non-crystalline In–Ga–Zn oxide with [In]:[Ga]:[Zn] = 3:2:1, In atom (neighbours O at 2.02, 2.03, 2.06 and 2.14 Å; nearest metal In at 3.22 Å; 2.37 Å from the defect) at an O vacancy (charge +2; the missing O was bonded to 4 In; nearest metals In at 2.2 Å, In at 2.4 Å, In at 2.5 Å, In at 2.5 Å and In at 3.0 Å) | r²SCAN (remark: not checked against measurements; a learned potential made the glass; without the cell's charged background, about 0.2 eV higher per unit of positive charge; with the core hole its sign may differ) | initial-state chemical shift of the In 1s binding energy from its mean in the defect-free film: 0.51 eV | initial-state In 1s core-level shift (CLS) from the same atom's binding energy in the pristine structure: 0.64 eV
Bi3SbTe6 (space group R-3m), tungsten in an interstitial position, an ordered alloy | HSE (remark: a lower state may be missing; a charge may not be stable; this method missed its lab check on levels) | 0–0 transition energy for hole capture starting from charge state +2: 0.46 eV | relaxation energy for hole capture in charge state +2: 0.53 eV | avg. phonon energy (h⁺ capture at q = +2): 10 meV | lower bound on the HR factor for hole capture at charge +2: 50.3 | classical barrier height Eb for nonradiative h⁺ capture at q = +2: 0.00 eV
reaction Sc(N(CH3)2)2* → Sc(N(CH3)2)* + N(CH3)2* on Sc/Si-terminated ScSi(010) (axes c < a < b) | optB88-vdW//rev-vdW-DF2 (remark: this method puts whole depositions too far uphill) | reaction energy relative to isolated adsorbed species, without coadsorbate interactions: 0.93 eV
Nb/Ti(0001) (single adatom, B step, triangular microfacet) | GGA-PBEsol (remark: the same calculation in r2SCAN+rVV10 missed its lab check on metal adatoms; the adatom is metastable, as it's lower once it enters or rearranges the surface; the program warned about an electronic state) | adsorption energy at the step foot, relative to the free atom (negative = bound): -7.282 eV
reaction Hf(HBr)N* → HfN* + HBr* on Hf/N-terminated HfN(100) | r²SCAN+rVV10//rev-vdW-DF2 (remark: the same calculation in rev-vdW-DF2 missed its lab check; freeing the products takes more than this barrier; a reactant or product has no intact minimum; further bonds break past the saddle) | forward activation barrier from the adsorbed reactant: 0.25 eV
rutile TiO2 (space group P42/mnm), Cu on Ti's site, net spin 5 μB at charge +2 and 4 μB at charge +1, in a metastable form at charge +1 | HSE (remark: the same atoms are lower as another defect; depends on the cell's size; from an extrapolated curve; such barriers missed their lab check, and real ones can be far lower) | ΔEb for electron capture, q = +2 (classical, from potential energy curves along the configuration coordinate): 1.05 eV | Marcus barrier height for electron trapping at the defect with charge +2: 0.84 eV
glassy SiO_x at x = 1.75 (Si40O70 structural model), reaction Si-Si + H2 → Si-H + H-Si of one molecule with one Si-Si bond, at one 2.37 Å bond picked for a low transition state and for a low product, with the attacked Si bonded to 3 O and 1 Si, and the leaving Si to 3 O and 1 Si at angles of 107°, 110° and 112° to the bond | r²SCAN on r²SCAN+rVV10 geometries (remark: the same calculation in r2SCAN+rVV10 missed its lab check on reaction energies; the glass is a bond-switching model) | net reaction energy E_rxn (reference: molecule in vacuum and empty glass matrix, negative values favorable): -0.08 eV
Si2Cl6* → 2 SiCl3* on Si-terminated NbSi2(10-12) with 3.3 N(CH3)2/nm² preadsorbed, 1.53 nm² cell | rev-vdW-DF2 (remark: this method missed its lab check on clean surfaces' barriers; the surface itself rearranges; the layer rearranges into a higher form than its reference, and a lower one may exist; the search may have missed a lower arrangement of the layer; a lower path, on which other bonds change too, may exist; the clean surface's value is doubtful; only an estimate, as no saddle converged; it binds differently on the clean surface) | ΔΔE_TS (covered − clean, each vs. gas phase): 1.53 eV
monoclinic Ga2O3, substitutional lithium impurity at the gallium site neighboring a substitutional nitrogen impurity at the oxygen site, charge +3, at a 4-fold site of Ga and a 3-fold site of O, C1 symmetry, local vibrational mode: the 3rd highest of 3 | r²SCAN (remark: its lab check passed, but had no case like this; may lie within the host's longitudinal optical band) | wave number within the harmonic approximation: 829 cm⁻¹ | harmonic frequency with ⁶Li replacing ⁷Li at the defect's Li site: 848 cm⁻¹
the reaction CH3CH2OH* → CH2CH2OH* + H* on Rh(111) precovered with 1.3 hfac per nm², 1.57 nm² cell, hfac: hexafluoroacetylacetonate | r²SCAN+rVV10//rev-vdW-DF2 (remark: not checked against measurements; the slab's lower magnetic state isn't used) | reaction energy relative to isolated adsorbed species, without coadsorbate interactions: 0.01 eV
perovskite CaTiO3 with 1 Bi and 1 K co-substituted on the Ca site in 8 formula units, lowest arrangement found, stress-free, space group Pm, pseudocubic axes a ≤ b ≤ c | GGA-PBEsol (remark: not checked against measurements; functionals give different space groups) | a-axis length: 3.803 Å | cell parameter along the b axis: 3.844 Å | cell parameter along the c axis: 3.896 Å | volume per f.u.: 56.95 Å3
boron diffusion along the Σ5 (310)[001] symmetric tilt grain boundary in fcc iridium | GGA-PBEsol (remark: the same calculation in r2SCAN missed its lab check) | relative stability of substitutional B (energy above the lowest-energy B state there): 1.31 eV | relative stability of the B interstitial (energy above the lowest-energy B state there): 0.00 eV